Q: What does PBEsol ΔSCF on r2SCAN+rVV10 geometries give for a surface Hf atom (bonded to 6 O, and to O of the adsorbate; 1.8 Å below the adsorbate-free surface's top heavy atom) beside intact adsorbed EtCOOH on hydroxylated monoclinic HfO₂(1̄11) surface (2.3 terminal OH/nm², 2.3 bridging OH/nm²) (adsorption density 0.76 nm⁻²) (remark: its lab check passed, but had no case like this; its calibration, in a metal, may not carry over; at best metastable, as a reacted form is lower; less sure for a transition metal in a compound)?
A: The Hf 4f7/2 core ionization energy (relative to the vacuum level of the surface with no adsorbate, calibrated using one experimental peak) is 21.16 eV.

Task: estimate the r2SCAN ΔSCF on r2SCAN+rVV10 geometries result for a Hf atom (in C9H24HfN3; bonded to 3 N, and to 2 N of the surface) of the adsorbed product of the step N-H* + Hf(NEtMe)4 → N-Hf(NEtMe)3* + HNEtMe on α-cristobalite SiO2(101) with 4.9 NH2 per nm² (coverage 0.61 per nm²) (remark: its lab check passed, but had no case like this; one of several forms of this termination; the surface is metastable, as it has a lower form; its calibration, in a metal, may not carry over; the product may have lower forms; less sure for a transition metal in a compound).
Answer: Hf 4f7/2 core ionization energy (relative to the vacuum level of the surface with no adsorbate, calibrated using one experimental peak) 19.62 eV